Computed values

At the ωB97M(2) with measured sublimation enthalpies and rev-vdW-DF2's formation energy of the solid level, the reaction Mo(PF3)6(g) + 2 SiH4(g) → MoSi2(s) + 6 PF3(g) + 4 H2(g) (remark: the same calculation in ωB97M-V missed its lab check) shows a reaction enthalpy at 298 K of 1.22 eV. At the ωB97M(2) with measured sublimation enthalpies level, the reaction Ru(dmpd)2(g) + 14 HCOOH(g) → Ru(s) + 28 CO(g) + 25 H2(g) (dmpd: 2,4-dimethylpentadienyl) (remark: the same calculation in ωB97M-V missed its lab check) shows a reaction enthalpy at 298 K of 22.22 eV. At the ωB97M-V with measured sublimation enthalpies and rev-vdW-DF2's formation energy of the solid level, the reaction TaBr5(g) + 9/2 SiH3N(CH3)2(g) → TaSi2(s) + 9/2 CH3NCH2(g) + 5/2 SiBr2(g) + 9 H2(g) (remark: this method missed its lab check) shows a reaction enthalpy at 298 K of 7.51 eV. According to ωB97M(2) with measured sublimation enthalpies, the reaction Rh(Me-amd)(CO)2(g) + 2 NH3(g) → Rh(s) + 4 HCN(g) + 2 CO(g) + 11/2 H2(g) (Me-amd: N,N'-dimethylacetamidinate) (remark: the same calculation in ωB97M-V missed its lab check) has a reaction enthalpy at 298 K of 6.85 eV. According to ωB97M-V with measured sublimation enthalpies, the reaction MoO2F2(g) + 1/4 (CH3)3CNH2(g) → Mo(s) + CO2(g) + 1/4 NH3(g) + 2 HF(g) (remark: this method missed its lab check) has a reaction enthalpy at 298 K of 0.03 eV. At the ωB97M-V with measured sublimation enthalpies level, the reaction Ir(C2H4)2(acac)(g) + 1/6 Zn(C2H5)2(g) → Ir(s) + 1/6 Zn(g) + 2 C2H4(g) + 11/6 C2H2(g) + 2 CO(g) + 5/2 H2(g) (acac: acetylacetonate) (remark: this method missed its lab check) shows a reaction enthalpy at 298 K of 6.01 eV. At the ωB97M-V with measured sublimation enthalpies and rev-vdW-DF2's formation energy of the solid level, the reaction 3 Rh(CH2CHCH2)3(g) + 4 SiH4(g) → Rh3Si4(s) + 9 CH3CHCH2(g) + 7/2 H2(g) (remark: this method missed its lab check) shows a reaction enthalpy at 298 K of -13.12 eV. According to ωB97M-V with measured sublimation enthalpies and rev-vdW-DF2's formation energy of the solid, the reaction 2 Ru(Me-amd)2(CO)2(g) + 3 SiH2I2(g) → Ru2Si3(s) + 4 CH3NCCH2(g) + 4 HCN(g) + 4 CO(g) + 9 H2(g) + 3 I2(g) (Me-amd: N,N'-dimethylacetamidinate) (remark: this method missed its lab check) has a reaction enthalpy at 298 K of 14.57 eV. According to ωB97M(2) with measured sublimation enthalpies and rev-vdW-DF2's formation energy of the solid, the reaction Ti(CH3)Cl3(g) + 21/4 SiH3Cl(g) → TiSi2(s) + SiCl3CH3(g) + 3/4 SiHCl3(g) + 3/2 SiCl2(g) + 15/2 H2(g) (remark: the same calculation in ωB97M-V missed its lab check) has a reaction enthalpy at 298 K of -0.03 eV. According to ωB97M(2) with measured sublimation enthalpies and rev-vdW-DF2's formation energy of the solid, the reaction 3 Ir(Me-amd)(CO)2(g) + 5/3 Si3H8(g) → Ir3Si5(s) + 3 CH3CHNCH3(g) + 3 HCN(g) + 6 CO(g) + 49/6 H2(g) (Me-amd: N,N'-dimethylacetamidinate) (remark: the same calculation in ωB97M-V missed its lab check) has a reaction enthalpy at 298 K of 1.78 eV. According to ωB97M(2) with measured sublimation enthalpies and rev-vdW-DF2's formation energy of the solid, the reaction TiBr4(g) + 7/3 [AlI3]2(g) + 7/2 H2(g) → TiAl(s) + 1/6 AlBr3(g) + 7/2 AlBrI2(g) + 7 HI(g) (remark: the same calculation in ωB97M-V missed its lab check) has a reaction enthalpy at 298 K of 8.54 eV. At the ωB97M-V with measured sublimation enthalpies and rev-vdW-DF2's formation energy of the solid level, the reaction 1/2 [CoCl2]2(g) + 3 Si2Cl6(g) → CoSi(s) + 5 SiCl4(g) (remark: this method missed its lab check) shows a reaction enthalpy at 298 K of -3.61 eV.